bare (001) surface of the monoclinic polymorph of ZrO2, ordered monolayer of the thiol C8H18S (R-SH → RS* + H*, R = octyl, H* on a surface anion), packing density 3.73 molecules/nm², 1 per supercell
functional: r2SCAN+rVV10 on rev-vdW-DF2 geometries
remark: not checked against measurements; the surface may rebuild to a lower form
per-molecule reaction energy ΔEr (from the uncoated surface and gaseous reactant, ΔEr < 0 favorable): -2.28 eV

bare θ-TaN(0001), ending in Ta, ordered monolayer of the carboxylic acid C9H18O2 (R-COOH → RCOO* + ½ H2, R = octyl), packing density 5.38 molecules/nm², 2 per supercell
functional: rev-vdW-DF2
remark: not checked against measurements; the uncoated surface has a lower, rebuilt form; a carboxylate has bent over, and binds through its carbon too
per-molecule reaction energy ΔEr (from the uncoated surface and gaseous reactant, ΔEr < 0 favorable): -3.38 eV
ΔE_rxn per unit area (vs uncoated surface + gas, negative if exothermic): -18.2 eV/nm²

pristine (1-102) face of the α polymorph of Al2O3, ordered monolayer of the thiol C10H5F17S (R-SH → RS* + H*, R = 1H,1H,2H,2H-perfluorodecyl, H* on a surface anion), packing density 2.74 molecules/nm², 2 per supercell
functional: r2SCAN+rVV10 on rev-vdW-DF2 geometries
remark: not checked against measurements
per-molecule reaction energy ΔEr (from the uncoated surface and gaseous reactant, ΔEr < 0 favorable): -2.46 eV

clean GaN(10-10) surface, ordered monolayer of the phosphonic acid C7H9O3P (R-PO(OH)2 → RPO3H* + H*, R = benzyl, H* on a surface anion), packing density 3.04 molecules/nm², 1 per supercell
functional: r2SCAN+rVV10 on rev-vdW-DF2 geometries
remark: not checked against measurements; protons moved, so the layer isn't quite the equation's product
per-molecule reaction energy ΔEr (from the uncoated surface and gaseous reactant, ΔEr < 0 favorable): -5.99 eV

pristine (111) facet of Pt, ordered monolayer of the thiol C10H5F17S (R-SH → RS* + ½ H2, R = 1H,1H,2H,2H-perfluorodecyl), packing density 3 molecules/nm², 1 per supercell
functional: BEEF-vdW on rev-vdW-DF2 geometries
remark: not checked against measurements
per-molecule reaction energy ΔEr (from the uncoated surface and gaseous reactant, ΔEr < 0 favorable): -1.78 eV
bare-substrate work function: 5.92 eV

pristine (111) facet of Ir, ordered monolayer of the thiol C7H8S (R-SH → RS* + ½ H2, R = benzyl), packing density 4.49 molecules/nm², 2 per supercell
functional: BEEF-vdW on rev-vdW-DF2 geometries
remark: not checked against measurements; a thicker slab probably binds a little more strongly
per-molecule reaction energy ΔEr (from the uncoated surface and gaseous reactant, ΔEr < 0 favorable): -1.50 eV

bare Ru(0001), ordered monolayer of the phosphonic acid C6H2F5O3P (R-PO(OH)2 → RPO3H* + ½ H2, R = pentafluorophenyl), 2.65 molecules per nm², 1 per cell
functional: r2SCAN+rVV10 on rev-vdW-DF2 geometries
remark: not checked against measurements
per-molecule reaction energy ΔEr (from the uncoated surface and gaseous reactant, ΔEr < 0 favorable): -2.68 eV
bare-substrate work function: 5.17 eV